{"formula": "gas-phase formation of WH₃Br₂ and HBr from WH₂Br₃ and H₂ by protonolysis", "xc": "ωB97X-D3(BJ)", "entropy of reaction at 298 K and 1 bar [J/(mol K)]": 21.8, "ΔZPVE from reactants to products [kJ/mol]": 6.4}
{"formula": "H-Si(110) surface with each top Si atom singly terminated", "case": "etch step (*Si)(*SiH)Si(OH)2 + H2O(g) + H2O(g) → (*Si)Si(OH)3 + *SiH2 + H2O(g) (H2O breaking the Si-Si chain bond, with a second H2O as the proton's relay; once the site has reacted with 1 H2O), 1.25 nm² cell", "xc": "r²SCAN+rVV10", "change in surface-normal dipole per cell at the TS vs. the pre-reaction surface (outward positive) [e Å]": 0.18, "post-reaction outward dipole of the simulation cell minus that of the pre-reaction surface (any gas-phase product excluded) [e Å]": 0.13}
{"formula": "amorphous SiO₂ after drying, with 1.4 free OH/nm² and exposed, strained Si centers", "case": "surface Si atom (bonded to 4 O, and to O of the adsorbate; 1.5 Å below the adsorbate-free surface's top heavy atom) beside intact adsorbed O3, coverage 0.69 per nm²", "xc": "r²SCAN on r²SCAN+rVV10 geometries", "remark": "one small patch, and a learned potential made the glass; the surface is metastable, as it has a lower form", "net Bader charge of the silicon atom in the ground state [e]": 3.23}
{"formula": "bilayer of ZrSSe (Se-Zr-S from the bottom) on ZrSSe (S-Zr-Se from the bottom) midway between AbC AbC and AbC BcA stacking", "case": "sites lettered from the bottom, anions in capitals", "xc": "optB86b-vdW", "remark": "not checked against measurements; sensitive to the choice of valence shells", "bilayer energy minus that of the AbC AbC stacking sequence [meV per unit cell]": 33.17, "interlayer separation measured between the facing planes of atoms [Å]": 3.168}
{"formula": "reaction Zr(CH3)2Cp2* → Zr(CH2)(CH3)Cp2* + H* on Al-terminated D023-ZrAl3(110)", "xc": "harmonic transition-state theory on optB88-vdW//rev-vdW-DF2", "remark": "the same calculation in rev-vdW-DF2 missed its lab check on barriers; the barrier may be too low, as DFT didn't follow the whole path", "log10(kf/s⁻¹) at 200 °C": 4.2, "log10(kf/s⁻¹) at 300 °C": 5.8, "log10(kf/s⁻¹) at 400 °C": 6.8, "lg(k_rev/s⁻¹) at 300 °C, site-normalised, unit coverages": -1.0, "log10 γ at 300 °C, γ = reaction probability per gas-surface collision": -5.7}
{"formula": "theta-Al₂O₃", "case": "hydrogen-silicon pair (Hᵢ–Si_{Al}), charge 0, C1 symmetry, local vibrational mode: the 3rd highest of 3, a bend or wag of H across its bonds to Si and Al", "xc": "RPBE at r²SCAN's lattice", "vibrational frequency in the harmonic approximation [cm^-1]": 1277}
{"formula": "clean TiN(100)", "case": "surface Ti atom (bonded to 5 N, and to Cl of the adsorbate; level with the adsorbate-free surface's top heavy atom; one of 3 alike) beside intact adsorbed InCl3, coverage 0.86 per nm²", "xc": "RPBE ΔSCF on r²SCAN+rVV10 geometries", "remark": "its lab check passed, but had no case like this; partly dissociated, with a bond stretched by over 18%", "XPS chemical shift of Ti 2p3/2 from the substrate component [eV]": 0.33}
{"formula": "InN", "case": "titanium on the indium site (TiIn), charge +1", "xc": "DFT-HSE06", "remark": "from a small supercell, whose images affect the defect strongly", "on-site spring constant k_min of titanium in the most compliant direction [eV/Å²]": 22.4, "on-site force constant of Ti along the intermediate principal axis [eV/Å²]": 23.2, "on-site force constant of Ti along the stiffest direction [eV/Å²]": 23.2}
{"formula": "bond-breaking step SiH(CH₃)₃* → Si(CH₃)₃* + H* on chlorine-precovered molybdenum (110), 8.0 Cl nm⁻²", "case": "1.12 nm² cell", "xc": "rev-vdW-DF2", "remark": "this method missed its lab check on clean surfaces' barriers; the layer rearranges into a higher form than its reference, and a lower one may exist; the clean surface's value is doubtful", "change in transition-state energy from the clean surface, with both energies relative to the gas [eV]": 0.55}
{"formula": "amorphous In-Ga-Zn oxide (In:Ga:Zn = 5:1:6)", "case": "O atom (bonded to 2 In and 1 Zn; 3.27 Å from the defect) at interstitial H (charge -1; as a hydroxyl; nearest metals Zn at 2.4 Å, Zn at 2.4 Å, In at 2.6 Å, In at 2.7 Å and Ga at 3.1 Å)", "xc": "DFT-r2SCAN", "remark": "such values missed their lab check; a learned potential made the glass; it may ionize in a larger cell; metals trap two of the electrons, and in HSE06 such forms are almost never as stable as charge +1; the sign means little, as η is near 1", "¹⁷O quadrupolar coupling constant C_Q [MHz]": 3.76, "electric field gradient asymmetry parameter": 0.95}
{"formula": "amorphous In-Ga oxide (In:Ga = 1:1)", "case": "O atom (of a hydroxyl; neighbours Ga at 2.01 Å (which has 5 O), In at 2.13 Å (5 O), In at 2.44 Å (6 O); H at 0.982 Å; 0.98 Å from the defect) at interstitial H (charge -1; as a hydroxyl; nearest metals Ga at 2.3 Å, Ga at 2.5 Å, In at 2.6 Å, Ga at 2.6 Å and In at 2.9 Å)", "xc": "LAK on r²SCAN geometries", "remark": "such values missed their lab check; a learned potential made the glass; metals trap two of the electrons, and in HSE06 such forms are almost never as stable as charge +1; includes a lasting rearrangement of the glass", "¹⁷O quadrupolar coupling constant C_Q [MHz]": -6.07, "electric field gradient asymmetry parameter": 0.48}
{"formula": "single H atom, free-standing graphene, 21.8° tilt grain boundary of 5- and 7-rings", "case": "where it lands", "xc": "r²SCAN+rVV10", "highest harmonic wavenumber of the guest with the sheet frozen [cm^-1]": 2761, "frozen-sheet ν̃_harm of the 2nd highest guest mode [cm^-1]": 1145, "3rd highest harmonic wavenumber of the guest with the sheet frozen [cm^-1]": 1048}
{"formula": "amorphous In2O3", "case": "H atom (neighbours In at 1.92 Å (which has 5 O), In at 2.11 Å (5 O); nearest O at 2.65 and 2.67 Å) at an O vacancy holding one H (charge 0; as H on metal; the missing O was bonded to 4 In; nearest metals In at 2.4 Å, In at 2.5 Å, In at 2.5 Å, In at 2.5 Å and In at 2.6 Å)", "xc": "LAK on r²SCAN geometries", "remark": "not checked against measurements; a learned potential made the glass; it may ionize in a larger cell; this form is never the stable one in HSE06", "isotropic hyperfine constant A_iso of ¹H [MHz]": 75.6, "smallest-magnitude principal value of the ¹H hyperfine tensor [MHz]": 73.0, "principal hyperfine parameter Aii of ¹H (second largest in magnitude) [MHz]": 73.6, "A_max(¹H) (hyperfine principal value of largest magnitude) [MHz]": 80.2}
{"formula": "Ir(acac)(CO)₂* → Ir(acac)(CO)* + CO* on Ir(211) with 7.7 NH nm⁻² preadsorbed", "case": "1.82 nm² cell, acac: acetylacetonate", "xc": "harmonic transition-state theory on optB88-vdW//rev-vdW-DF2", "remark": "the same calculation in rev-vdW-DF2 missed its lab check on clean surfaces' barriers; it may split as it lands; the barrier may be far too high, as the path may not begin at the reactant's lowest pose; the surface itself rearranges; the layer rearranges into a higher form than its reference, and a lower one may exist; may be too fast, as any rise to the separated fragments isn't counted", "log10(kf/s⁻¹) at 200 °C": 6.3, "log10(kf/s⁻¹) at 300 °C": 7.4, "log10(kf/s⁻¹) at 400 °C": 8.2}
{"formula": "AlN", "case": "sulfur-magnesium pair (SN–MgAl), charge 0, atom: Mg with 4 N at 1.99 to 2.54 Å and 1 S at 2.34 Å, part of the defect", "xc": "HSE06 ΔSCF on r²SCAN geometries", "remark": "such values missed their lab check, which had only other elements; the frozen core may make Mg's shifts 10 to 20% too large", "Mg 2p binding energy minus that of magnesium substituting for aluminum in charge state -1 [eV]": 0.61}
{"formula": "pristine NiSi(010) in the Pnma setting with b as the smallest lattice parameter", "case": "surface Ni atom (bonded to 4 Si, and to F of the adsorbate; 0.1 Å above the adsorbate-free surface's top heavy atom) beside intact adsorbed SF4, coverage 0.89 per nm²", "xc": "r²SCAN+rVV10", "remark": "the thin slab distorts; the surface is metastable, as it has a lower form; at best metastable, as a reacted form is lower", "distance from Ni to its nearest bonded Si neighbour [Å]": 2.22, "maximum Ni–Si bond length [Å]": 2.36, "surface–adsorbate Ni–F bond length [Å]": 2.05}
{"formula": "TeO₂ in the amorphous state", "case": "reaction Te-O + NH3 → Te-NH2 + H-O of one molecule with one Te-O bond, at one 1.99 Å bond picked as typical, with the attacked Te bonded to 4 O, and the leaving O to 2 Te at an angle of 123° to the bond", "xc": "r²SCAN+rVV10", "remark": "this method missed its lab check on reaction energies; a learned potential made the glass; other bonds change too; the attacked bond doesn't fully break", "reaction free energy (25 °C, 1 bar of each gas) [eV]": 1.27, "reaction free energy (400 °C, 1 bar of each gas) [eV]": 1.93, "reaction free energy (900 °C, 1 bar of each gas) [eV]": 2.78}
{"formula": "amorphous In-Ga-Zn-O (In:Ga:Zn = 1:2:1)", "case": "O atom (neighbours Zn at 1.86 Å (which has 4 O), Zn at 1.93 Å (4 O), In at 2.08 Å (4 O); 2.63 Å from the defect) at an O vacancy holding one H (charge -1; as H on metal; the missing O was bonded to 1 In, 1 Ga and 1 Zn; nearest metals Ga at 1.6 Å, Zn at 1.7 Å, In at 2.5 Å, Zn at 3.2 Å and Ga at 3.2 Å)", "xc": "LAK on r²SCAN geometries", "remark": "such values missed their lab check; a learned potential made the glass; metals trap two of the electrons, and in HSE06 such forms are almost never as stable as charge +1", "¹⁷O quadrupolar coupling constant C_Q [MHz]": 4.19, "electric field gradient asymmetry parameter": 0.24}
{"formula": "strontium-doped Hf₀.₂₅Zr₀.₇₅O₂, antipolar orthorhombic phase (Pbca), 6.25% of cation sites doped, 3.12% of oxygen sites vacant as compensation", "case": "stress-free, one quasi-random Zr23Hf7Sr2O62 cell", "xc": "DFT (LDA)", "remark": "not checked against measurements", "E − E_Pca2_1 [meV per formula unit]": -18.9}
{"formula": "amorphous In-Ga oxide (In:Ga = 1:2)", "case": "24 In atoms, defect-free, quenched sample 6", "xc": "DFT-r2SCAN", "remark": "not checked against measurements; a learned potential made the glass", "std dev of initial-state ΔBE(In 1s) over atomic sites [eV]": 0.30, "most negative In 1s core-level binding-energy shift from the average (initial-state approximation) [eV]": -0.59, "maximum initial-state In 1s CLS (site BE minus the atoms' mean BE) [eV]": 0.63}
{"formula": "amorphous indium-zinc oxide (1:2 In:Zn)", "case": "O atom (bonded to 1 In and 3 Zn; 3.07 Å from the defect) at an O vacancy holding two H (charge +2; as one H on metal and a hydroxyl; the missing O was bonded to 2 In and 2 Zn; nearest metals In at 2.1 Å, Zn at 2.1 Å, Zn at 2.4 Å, In at 2.8 Å and Zn at 3.0 Å)", "xc": "LAK on r²SCAN geometries", "remark": "such values missed their lab check; a learned potential made the glass", "¹⁷O quadrupolar coupling constant C_Q [MHz]": -2.60}
{"formula": "partially Cl-substituted Ge(100)-(2×1) with one OH and one H per dimer and all OH on the same side of the row, 2.3 OH nm⁻² exchanged for Cl", "case": "reaction OH(surface) + 1/2 Cl2(g) → Cl(surface) + 1/2 O2(g) + 1/2 H2(g), 1.28 nm² cell", "xc": "HSE06//r²SCAN+rVV10", "remark": "r2SCAN+rVV10 missed its lab check on metals", "mean energy change of the reaction on going from zero to this coverage [eV]": 1.03}
{"formula": "gaseous ZrMeCl", "case": "name: chloro(methyl)zirconium", "xc": "binary-encounter-Bethe (BEB) theory on G0W0 levels//ωB97X-D3(BJ)", "remark": "not checked against measurements; a ground state's spin is unsure", "total electron impact ionisation cross-section at 50 eV [Å²]": 12.9, "total electron impact ionisation cross-section at 70 eV [Å²]": 13.1, "total electron impact ionisation cross-section at 100 eV [Å²]": 12.3, "total electron impact ionisation cross-section at 200 eV [Å²]": 9.36, "total electron impact ionisation cross-section at 500 eV [Å²]": 5.32, "total electron impact ionisation cross-section at 1000 eV [Å²]": 3.18}
{"formula": "SiH₃Cl* → SiH₂Cl* + H* on Si-terminated RhSi(011) (MnP type, b < a < c) with 8.8 Cl nm⁻² preadsorbed", "case": "1.58 nm² cell", "xc": "harmonic transition-state theory on RPBE//rev-vdW-DF2", "remark": "the layer rearranges into a higher form than its reference, and a lower one may exist; an adsorbed state may be short-lived", "lg(k_rev/s⁻¹) at 300 °C, site-normalised, unit coverages": 3.2}